First-principles data

compound, case, theory, remark, average effective coordination number (ECN) of gallium atoms, mean gallium bond length ⟨d⟩ [Å], average Bader charge of Ga [e], min. Ga–Ga pair distance [Å], minimum distance between Ga and the oxygen vacancy [Å], average change in the vectors between bonded atoms far from any dopant [Å]
M-phase (P21/c) ZrO2 (-111) film with 6 layers of metal ions and vacuum on both sides, "bare, defects per 44 Å²: 2 Ga on Zr and 1 V_O, dopant position: middle layers", r2SCAN+rVV10, not checked against measurements, 4.6, 1.935, 1.94, 3.47, 2.21, 0.07